Calculated properties

1. Cu substituting for Al at the coincidence interface of Al3Sc(111) with Ti(0001), one solute atom per 0.87 nm², matched at 1:4 surface cells, rotated by 0°, Ti strained by -1.6% and -1.6%: PBEsol (remark: the same calculation in r2SCAN missed its lab check; an idealized interface, with no sites tried inside the Ti; the conductor would break within itself first) Δ(2γ_int) per solute atom in the Rice-Wang model, solute on the Al₃Sc fracture surface (negative = embrittling) 0.19 eV
2. gas-phase dissociative ionization e⁻ + SiMe3(hfac) → SiMe2(hfac)⁺ + CH3 + 2 e⁻, hfac: hexafluoroacetylacetonato: ωB97M-V//ωB97X-D3(BJ) (remark: not checked against measurements) thermochemical threshold at 0 K 8.60 eV
3. C (Fd-3m, No. 227), Zr at a substitutional site (Zr_C), in its lowest form at each charge: HSE06 change in charged-state formation energy at E_F = VBM, q = -1, hydrostatic ΔV/V = -1.5% 727 meV, change in charged-state formation energy at E_F = VBM, q = -1, hydrostatic ΔV/V = +1.5% -713 meV, E_f(ε) − E_f(0) for charge state q = -1 with E_F at the VBM, biaxial strain ε = -2% in the (001) plane, most favorable orientation 1353 meV, E_f(ε) − E_f(0) for charge state q = -1 with E_F at the VBM, biaxial strain ε = +2% in the (001) plane, most favorable orientation -2080 meV, change in defect formation energy at -1% strain under uniaxial stress along [110] for charge state -1, most favorable orientation, Fermi level at the VBM 292 meV, change in defect formation energy at +1% strain under uniaxial stress along [110] for charge state -1, most favorable orientation, Fermi level at the VBM -517 meV
4. Zn on Ga's site with added H near the interface of Al2O3 on GaN(0001), 3.4 Å into the GaN from interface 1, the Ga face, (0001), of GaN against Al2O3: r2SCAN (remark: one site in one model; not checked against measurements) hydrogen binding energy relative to the interstitial 5.1 Å inside GaN, with the Fermi level at the valence band maximum of GaN (positive if bound) 1.00 eV, energy gained by moving H from an interstitial site 5.1 Å into GaN to the bound site, E_F at the gap centre of GaN 1.20 eV, H trapping energy relative to the H interstitial 5.1 Å into GaN (positive = bound), E_F = E_C of GaN 0.98 eV
5. Pr-doped antipolar orthorhombic Pbca ZrO₂ with 18.8% Pr on the cation sites and 4.69% charge-compensating O vacancies on the O sites, stress-free, one quasi-random Zr26Pr6O61 cell: r²SCAN+rVV10 (remark: not checked against measurements) ΔE vs. monoclinic (P2_1/c) -17.0 meV per formula unit
6. glassy HfAl₂O₅, reaction Hf-O + HCl → Hf-Cl + H-O of one molecule with one Hf-O bond, at one 2.27 Å bond picked as typical, with the attacked Hf bonded to 7 O, and the leaving O to 3 Al and 1 Hf at angles of 79°, 100° and 125° to the bond: PBE0-D3(BJ) on r²SCAN+rVV10 geometries (remark: a learned potential made the glass; the molecule falls apart with no barrier) calculated band gap E_g of the simulation cell (Γ point, product) 6.50 eV
7. monoclinic Ga₂O₃, substitutional Be impurity at the Ga site (Be_Ga), tetrahedral Ga site, charge +1: HSE06 smallest eigenvalue of the on-site force-constant matrix of Be 7.8 eV/Å², intermediate principal on-site spring constant k_mid of beryllium 20.4 eV/Å², Be self-force constant along the stiffest principal axis 20.7 eV/Å²
8. Si-C bond cleavage of the SiF₃-CH₂Cl cluster by F⁻ in aqueous solution (pristine or plasma-exposed low-k film model), 3 further explicit waters, etchant at 1 mol/L, associative path: ωB97M-V/SMD//B3LYP-D4 (remark: this method missed its lab check) ΔG of the first intermediate (adduct) vs. separated reactants at 25 °C -27.5 kJ/mol, free energy of the second transition state (formation of the Si–O bond) relative to the isolated reactants at 25 °C -11.0 kJ/mol, free energy of intermediate 2 (an adduct) with respect to the isolated reactants at 25 °C -15.2 kJ/mol, TS3 ΔG relative to infinitely separated reactants, Si-C cleavage and H transfer, 25 °C 86.9 kJ/mol, relative Gibbs energy of the post-reaction complex (25 °C, separated reactants as zero) -131.0 kJ/mol
9. reaction Mo(N(CH3)2)4* → Mo(CH3NCH2)(N(CH3)2)3* + H* on Si-terminated tetragonal MoSi2(112) precovered with 4.8 H per nm², 1.65 nm² cell: harmonic transition-state theory on RPBE//rev-vdW-DF2 (remark: the surface itself rearranges; any barrier to entering the layer is left out; may be too fast, as any rise to the separated fragments isn't counted) log10 of the probability of reaction per impinging gas molecule at 300 °C, provided the layer does not block it -19.1
10. pristine Ru(0001) slab, band of the torsion of CH3 bonded to C (the lower in wavenumber of 2 such; one mode per cell) at the reacting site after the step SiH3(NiPr2) → SiH3* + NiPr2*, 1.0 nm² cell: r²SCAN+rVV10 (remark: not checked against measurements; the product may have lower forms) integrated IR absorption intensity per cell, polarised along the surface normal 0.4 km/mol
11. Si₂CN₄ (Aea2, No. 41), substitutional Li impurity at the Si site (Li_Si): r2SCAN number of unpaired spins in charge state -1 0.0, number of unpaired spins in charge state -2 1, number of unpaired spins in charge state -3 0.0
12. one Li atom on free-standing monolayer h-BN with a single B vacancy, at 4% biaxial tension: RPBE on r²SCAN+rVV10 geometries (remark: not checked against measurements; leaving the opening costs more) through-plane migration barrier across the sheet from the landing site 0.99 eV
13. amorphous Ga-Zn-O with Ga:Zn = 1:5, Zn atom (bonded to 4 O at 1.88 to 2.10 Å), defect-free, quenched sample 7: HSE06 on r²SCAN geometries (remark: such values missed their lab check; a learned potential made the glass) ⁶⁷Zn quadrupolar coupling constant C_Q -24.9 MHz
14. amorphous Ga-Zn oxide (Ga:Zn = 2:1), O atom (bonded to 3 Ga; 3.24 Å from the defect) at an O vacancy (charge +2; the missing O was bonded to 2 Ga and 1 Zn; nearest metals Zn at 1.9 Å, Ga at 2.5 Å, Ga at 2.8 Å, Ga at 2.8 Å and Ga at 3.2 Å): r2SCAN (remark: such values missed their lab check; a learned potential made the glass) ¹⁷O quadrupolar coupling constant C_Q 5.22 MHz, electric field gradient asymmetry parameter 0.45
15. zircon-type HfSiO₄, substitutional Mn impurity at the Hf site (Mn_Hf), charge +1, spin 2, about Cs symmetry: DD-PBE0 on HSE06 geometries (remark: the ground state is unsure) total net spin on hafnium atoms -0.01 electrons, total net spin on manganese atoms 3.13 electrons, total net spin on oxygen atoms 0.88 electrons, total net spin on silicon atoms 0.00 electrons
16. one B atom on free-standing monolayer h-BN with a four-atom hole (one B and its three neighbours): r²SCAN+rVV10 (remark: r2SCAN+rVV10 missed the one such barrier measured; bonds of the sheet break open; only between two bound sites, not for getting free; leaving the opening costs more; changing places with one of the sheet's atoms may be far easier) through-sheet diffusion barrier measured from the landing position 0.34 eV
17. isolated Fe adatom on Cu(100): transition-state theory on PBEsol with r²SCAN+rVV10's prefactor (remark: the same calculation in r2SCAN+rVV10 missed its lab check on barriers) adatom hop rate per path along the easy diffusion direction at 25 °C 7.6 s⁻¹, adatom hop rate per path along the easy diffusion direction at 100 °C 1800 s⁻¹, adatom hop rate per path along the easy diffusion direction at 250 °C 870000 s⁻¹, adatom hop rate per path along the easy diffusion direction at 400 °C 2.7e+07 s⁻¹
18. amorphous In-Ga-Zn oxide (In:Ga:Zn = 3:2:1), O atom (bonded to 2 In, 1 Ga and 1 Zn; 3.51 Å from the defect) at an O vacancy (charge 0; the missing O was bonded to 1 In, 1 Ga and 1 Zn; nearest metals Zn at 1.5 Å, Ga at 1.7 Å, In at 2.5 Å, In at 3.1 Å and Ga at 3.4 Å): r2SCAN (remark: not checked against measurements; a learned potential made the glass; with the core hole its sign may differ) O 1s binding energy shift in the initial-state approximation, relative to the O mean in the pristine film 0.51 eV, initial-state oxygen 1s core-electron binding energy minus that of the same atom without the defect -0.02 eV
19. cubic Sc₂O₃, Be interstitial (Beᵢ), in the lowest form on its migration path: PBEsol (remark: not checked against measurements) lowest diagonal component of the elastic dipole tensor in its principal axes, for charge state +2 and a Fermi level at the valence band edge (positive if it swells the crystal) 7.7 eV, middle eigenvalue of the elastic dipole tensor, charge state +2, E_F at the valence band maximum (positive for lattice expansion) 8.5 eV, maximum eigenvalue of the elastic dipole tensor P_ij for q = +2 and E_F = E_VBM (positive = expansive) 11.7 eV
20. amorphous In-Zn-O with In:Zn = 5:1, In atom (neighbours O at 2.04, 2.04 and 2.15 Å; nearest metal Zn at 3.13 Å; 2.71 Å from the defect) with the most spin in its sphere at an O vacancy holding one H (charge 0; as H on metal; the missing O was bonded to 4 In; nearest metals In at 1.8 Å, In at 2.4 Å, In at 2.7 Å, In at 2.7 Å and Zn at 3.4 Å): LAK on r²SCAN geometries (remark: a learned potential made the glass; it may ionize in a larger cell; this form is never the stable one in HSE06) s contribution to the local spin moment in the PAW sphere 0.120 electrons, p spin population ρ_p inside the atom's PAW sphere 0.104 electrons, net spin of d character in the atom's projector augmented-wave sphere -0.002 electrons
21. amorphous In-Ga-Zn oxide (In:Ga:Zn = 2:3:1), Zn atom (bonded to 4 O; 3.47 Å from the defect) at an O vacancy holding one H (charge +1; as H on metal; the missing O was bonded to 2 In and 2 Ga; nearest metals Ga at 1.9 Å, Ga at 2.2 Å, In at 2.4 Å, In at 2.4 Å and Zn at 3.5 Å): HSE06 on r²SCAN geometries (remark: such values missed their lab check; a learned potential made the glass) ⁶⁷Zn quadrupolar coupling constant C_Q 26.9 MHz
22. amorphous In-Ga-O with In:Ga = 2:1, O atom (bonded to 4 In; 2.63 Å from the defect) at an O vacancy holding one H (charge -1; as H on metal; the missing O was bonded to 4 In; nearest metals In at 2.1 Å, In at 2.2 Å, In at 2.3 Å, In at 2.4 Å and Ga at 2.7 Å): LAK on r²SCAN geometries (remark: such values missed their lab check; a learned potential made the glass; it may ionize in a larger cell; metals trap two of the electrons, and in HSE06 such forms are almost never as stable as charge +1) ¹⁷O quadrupolar coupling constant C_Q 2.55 MHz
23. gaseous ScCp2(SiH3), name: bis(cyclopentadienyl)(silyl)scandium: ωB97M-V//ωB97X-D3(BJ) Sc 3d character of the excess-electron orbital in the relaxed anion 64 %, C 2p character of the excess-electron orbital in the relaxed anion 12 %, Sc 4s character of the excess-electron orbital in the relaxed anion 10 %, fraction of the excess-electron orbital not spanned by the occupied free-atom shells at the anion equilibrium geometry 13 %, r_rms of the extra electron's orbital in the relaxed anion 1.7 angstrom
24. Si–H bond cleavage in the silicon cluster model Si(SiH₃)₃-H by HF₂⁻ in aqueous solution, 4 further explicit waters, etchant at 1 mol/L, associative path: ωB97M-V/SMD//B3LYP-D4 (remark: this method missed its lab check; the change with temperature is unreliable) Δ‡G at 80 °C (greatest increase from the reactants or any preceding local minimum) 94.3 kJ/mol, log₁₀(k_TST/s⁻¹) per bond (80 °C, [etchant] = 1 M) -1.1